compound  symmetry  theory  V(300 K) from PBEsol including phonons [A^3/atom]
Hf6PtAl2  P-62m  PBEsol, at 300 K with vibrations  19.88